1. K2Li2SnTe4 (Fmm2): HISS calculated band gap 2.00 eV